Calculated properties

Mg3Sc4 (Fmmm)
functional: SOGGA11
average DOS within approximately ±0.4 eV of the Fermi level: 1.250 states/eV per atom

Ag<sub>9</sub>Cu (Pmmm)
functional: DFT-PBEsol
average DOS within approximately ±0.4 eV of the Fermi level: 0.260 states/eV per atom

LiNaPo<sub>2</sub>S<sub>2</sub>Se<sub>2</sub> (F222)
functional: hybrid DFT (HSE06)
average DOS within approximately ±0.4 eV of the Fermi level: 0.172 states/eV per atom

BaIn<sub>3</sub>Mg (I4mm), neutral point defect Va<sub>In</sub> (5-fold site), 25-atom host supercell
functional: hybrid DFT (HSE06)
average DOS within approximately ±0.4 eV of the Fermi level: 0.357 states/eV per atom

Au<sub>3</sub>Bi<sub>3</sub>In<sub>4</sub> (P3m1), point defect Zn<sub>Au</sub> (next to 3 Au and 4 In), 1/9 substitution
functional: MS-B86bl
average DOS within approximately ±0.4 eV of the Fermi level: 0.398 states/eV per atom

IrO<sub>5</sub>SrZn (C2/c), neutral point defect Va<sub>Zn</sub>, 32-atom host supercell
functional: r2SCAN+D3(BJ)
average DOS within approximately ±0.4 eV of the Fermi level: 0.289 states/eV per atom
electron spin polarization in an energy window around E<sub>F</sub>: 61.44 %
net μ<sub>spin</sub> per cell: 9.982 μB
largest on-site spin moment: 1.002 μB

Ge<sub>3</sub>Pt<sub>6</sub>Si (C2/m), point defect Au<sub>Pt</sub> (next to 3 Ge, 5 Pt and 2 Si), 1/18 substitution
functional: DFT-PBEsol
average DOS within approximately ±0.4 eV of the Fermi level: 0.340 states/eV per atom

MoSi<sub>6</sub>TaW (I4mm)
functional: optB88-vdW
average DOS within approximately ±0.4 eV of the Fermi level: 0.211 states/eV per atom

Ba2Zn4Ga3Ge (C222)
functional: DFT (r2SCAN)
average DOS within approximately ±0.4 eV of the Fermi level: 0.421 states/eV per atom

Ag<sub>3</sub>Al<sub>2</sub>Au<sub>8</sub> (Cmmm), point defect Si<sub>Al</sub>, 1/4 substitution
functional: DFT-PBEsol
average DOS within approximately ±0.4 eV of the Fermi level: 0.312 states/eV per atom

AgIn<sub>2</sub>MnTe<sub>4</sub> (I-42m), point defect Mo<sub>Mn</sub>, 1/4 substitution
functional: DFT (r2SCAN)
average DOS within approximately ±0.4 eV of the Fermi level: 0.335 states/eV per atom
electron spin polarization in an energy window around E<sub>F</sub>: -30.26 %
net μ<sub>spin</sub> per cell: 16.77 μB
largest on-site spin moment: 4.450 μB

Co<sub>3</sub>Ir<sub>3</sub>W<sub>2</sub> (Amm2), point defect Pt<sub>Ir</sub> (site 1 of 2), 1/12 substitution
functional: BEEF-vdW
average DOS within approximately ±0.4 eV of the Fermi level: 0.724 states/eV per atom
electron spin polarization in an energy window around E<sub>F</sub>: -1.95 %
net μ<sub>spin</sub> per cell: 7.582 μB
largest on-site spin moment: 0.885 μB